Simulation summary

* AuBr3 (P21/c), neutral Br vacancy, Br-rich: r2SCAN+rVV10 ΔE_f 1.10 eV
* TiAlFeO5 (C2/m, #12), V_O^{×}, O-rich chemical potentials: r2SCAN+U ΔE_f 3.79 eV
* ScAg3Cl6 (R-3, #148), V_Sc^{×}, Sc-rich chemical potentials: r2SCAN+rVV10 ΔE_f 8.77 eV
* CoSbS (P213, #198), V_S^{×}, S-rich chemical potentials: r2SCAN meta-GGA ΔE_f 3.18 eV
* WC-type NbN (P-6m2), neutral N vacancy, N-rich: r2SCAN meta-GGA ΔE_f 4.69 eV
* Heusler Au2ZrIn (Fm-3m), neutral Zr vacancy, Zr-rich: DFT (PBEsol) ΔE_f 1.57 eV
* AgCuGa2Se4 (I-4), neutral Se vacancy, Se-rich: r2SCAN meta-GGA ΔE_f 2.40 eV
* In2ZnTe4 (I-4, #82), V_Te^{×}, Te-rich chemical potentials: r2SCAN+rVV10 ΔE_f 1.96 eV
* TiCu4Te4 (P-43m, #215), V_Cu^{×}, Cu-rich chemical potentials: r2SCAN meta-GGA ΔE_f -0.22 eV
* Ti4KN5 (R-3m, #166), V_N^{×}, N-rich chemical potentials: r2SCAN meta-GGA ΔE_f 2.78 eV
* thortveitite-type Sc2Ge2O7, V_O^{×}, O-rich chemical potentials: r2SCAN meta-GGA ΔE_f 3.05 eV
* Cd5HgO6 (C2/m, #12), V_O^{×}, O-rich chemical potentials: r2SCAN meta-GGA ΔE_f 2.06 eV
* Na2MgSiO4 (Pc), neutral Si vacancy, Si-rich: r2SCAN meta-GGA ΔE_f 14.35 eV
* TiMnFe4 (P-3m1), neutral Mn vacancy, Mn-rich: r2SCAN meta-GGA ΔE_f 1.41 eV
* Ta3Al5La2Sr6O24 (R-3m, #166), V_Al^{×}, Al-rich chemical potentials: r2SCAN meta-GGA ΔE_f 12.37 eV
* MoIn2O6 (P42/mnm, #136), V_O^{×}, O-rich chemical potentials: r2SCAN meta-GGA ΔE_f 2.20 eV
* Ti2SiN (P63/mmc), neutral N vacancy, N-rich: r2SCANh ΔE_f 4.26 eV
* Na3GeTe3 (P21/c), neutral Te vacancy, Te-rich: r2SCAN+rVV10 ΔE_f 1.30 eV
* Nb4Sr5O15 (P-3c1, #165), V_O^{×}, O-rich chemical potentials: HSE06 hybrid DFT ΔE_f 5.95 eV
* Ru2TaLu (Fm-3m, #225), V_Ta^{×}, Ta-rich chemical potentials: r2SCAN meta-GGA ΔE_f 3.11 eV
* PbTm2Te (I41/amd, #141), V_Te^{×}, Te-rich chemical potentials: r2SCAN+rVV10 ΔE_f 4.53 eV
* In4Pd10Mn5Sb (R-3m, #166), V_In^{×}, In-rich chemical potentials: r2SCAN meta-GGA ΔE_f 2.29 eV
* rhombohedral Bi2Te3 (R-3m, #166), V_Bi^{×}, Bi-rich chemical potentials: r2SCAN+rVV10 ΔE_f 2.24 eV
* Ac3TlO6 (Cmc21, #36), V_O^{×}, O-rich chemical potentials: r2SCAN meta-GGA ΔE_f 2.11 eV